{"formula": "CaAlCH", "sg": "R-3m, No. 166", "case": "carriers: holes, per-atom: 0.05", "xc": "r2SCAN meta-GGA", "superconducting Tc at 0.05 holes/atom (r2SCAN) [K]": 0.2, "superconducting Tc from an anisotropic r2SCAN calculation at a hole concentration of 0.05 per atom [K]": 0.2, "e-ph coupling parameter for 0.05 doped holes per atom using the r²SCAN functional": 0.30, "ω_log (r2SCAN, 0.05 holes/atom) [meV]": 39.1}